Crystal; Space group; Functional; Formation energy [eV/atom]
Sn2Ru; Fm-3m; r2SCAN; -0.03